First-principles data

DFT-r2SCAN predicts that Cu2SrBaO4 (No. 123) has a rigidity modulus of 68 GPa and an elastic modulus of 172 GPa.
DFT-r2SCAN predicts that PtLa2Si3 (No. 191) has a crystallographic density D_x of 7.01 g/cm³, a ΔE vs. competing phases of -75 meV per atom, an energy of cohesion of 5.69 eV/atom and a density of states at the Fermi energy of 0.50 per eV per atom.
DFT-r2SCAN gives Pr2Co3OsGe4 (P-4m2) (remark: 4f moments left out) a net magnetic moment μ of 0.00 μB/atom.
DFT-r2SCAN predicts that Al6Fe5 (No. 139) has a volume per atom of 12.3 Å³/atom.
rev-vdW-DF2 gives GeTe2 (No. 72) a volume per atom of 32.9 Å³/atom.
DFT-r2SCAN gives CoNi4 (I4/mmm) a volume per atom of 10.5 Å³/atom.
DFT-r2SCAN gives the (111) surface of FeCoB (Fmmm) a workfunction of 4.38 eV.
PBEsol+DMFT at 600 K with U = 6.6 eV and a fixed double counting gives Co2Fe8Ge (No. 12) (u: 6.6, double counting: fixed, bands: pbesol, kelvin: 600) a magnetic-ion character at the poorer band edge in DMFT, set to 0 if gapless or if a wide band determines the gap of 0.00 %.